Simulation summary

LiTaIrAl (F-43m) / PBEsol+D3(BJ)-ATM (remark: doubtful) / average high-frequency dielectric constant 20.87 / n_∞ (orientational average) 4.568
Cs2CaThSe4 (P2/m) / DFT-r2SCAN / average high-frequency dielectric constant 4.623 / n_∞ (orientational average) 2.150
MgSc2HfO6 (R3) / r2SCAN+D3(BJ)-ATM / average high-frequency dielectric constant 4.066 / n_∞ (orientational average) 2.016 / birefringence (n_e − n_o) -0.062
Al2O3 (Pnma) / DFT-PBEsol (remark: doubtful: the cells may differ in a second way, such as a distortion that only some of them made, so their differences needn't come from the stated change) / average high-frequency dielectric constant 2.936; vs experiment: Al2O3 (phase not stated): electronic permittivity 3.1 (square of refractive index)